Calculated properties

the NdGa$_{2}$(10-11)/Cs$_{2}$PtC$_{2}$(10-10) interface was studied in r2SCAN+rVV10, where its shortest distance across equals 3.58 Å and its interface dipole equals 2.27 eV.
the RuAl(100)/GaP(100) interface, coincidence cell 2 was studied in r2SCAN+rVV10, where its shortest distance across equals 2.27 Å and its interface dipole equals 0.265 eV.
Within r2SCAN+rVV10, R32 Ni3S2(10-11) on I-42d ZnGeP2(101) is found to have a shortest distance across of 2.20 Å and an interface dipole of 0.143 eV.
the Ta$_{2}$C(0001)/hexagonal MoTe$_{2}$(0001) interface was studied in r2SCAN+rVV10, where its shortest distance across equals 2.84 Å and its interface dipole equals 0.717 eV.
Within r2SCAN+rVV10, the FeB(001)/AlInP$_{2}$(001) [zincblende (100)] interface is found to have a shortest distance across of 2.10 Å.
Within r2SCAN+rVV10, the LaMg$_{2}$(100)/Ba$_{3}$In$_{2}$O$_{6}$(001) interface is found to have a shortest distance across of 1.90 Å and an interface dipole of 0.749 eV.
the NiGe(001)/Si$_{3}$Ge(210) [diamond structure (310)] interface was studied in r2SCAN+rVV10, where its shortest distance across equals 2.31 Å and its interface dipole equals -0.309 eV.
Within r2SCAN+rVV10, the Al(100)/InGaN$_{2}$(100) [wurtzite (11-20)] interface is found to have a shortest distance across of 1.89 Å and an interface dipole of 0.716 eV.
the LaTe(100)/CaCN$_{2}$(11-20) interface was studied in r2SCAN+rVV10, where its shortest distance across equals 2.60 Å and its interface dipole equals 1.26 eV.
Within r2SCAN+rVV10, the TiSi$_{2}$(001) (Fddd)/PrSF(001) interface is found to have a shortest distance across of 2.45 Å and an interface dipole of -0.846 eV.
Within r2SCAN+rVV10, the δ-NbN(100)/Th$_{3}$P$_{4}$(100) interface is found to have a shortest distance across of 2.36 Å and an interface dipole of 0.0740 eV.
the Al(110)/K$_{2}$Pt(110) interface, coincidence cell 3 was studied in r2SCAN+rVV10, where its shortest distance across equals 2.41 Å and its interface dipole equals 2.05 eV.
P4/mmm MnPt(110) on R-3m RbLuSe2(0001) was studied in r2SCAN+rVV10, where its shortest distance across equals 3.73 Å and its interface dipole equals 2.92 eV.
the ZrN(100)/cubic GaN(100) interface was studied in r2SCAN+rVV10, where its shortest distance across equals 2.23 Å and its interface dipole equals -5.18 eV.
the Ru(10-11)/ZnSiN$_{2}$(010) interface was studied in r2SCAN+rVV10, where its shortest distance across equals 2.05 Å and its interface dipole equals 0.185 eV.
the Ni$_{3}$Si(111)/CuS(0001) interface was studied in r2SCAN+rVV10, where its shortest distance across equals 2.16 Å.